Calculated properties

RPBE run on diffusion of the pair of substitutional Mg and a vacancy on Ti sites along the (011) twin boundary in C54 TiSi2, taking a as the shortest and c as the longest cell axis (remark: not checked against measurements) finished: migration barrier (along [100]) = 3.82 eV, migration barrier (along [01-1]) = 2.74 eV, migration barrier in the easiest direction minus the bulk's = -0.99 eV, migration barrier in the easiest direction minus the bulk's, plus the segregation energy = -2.08 eV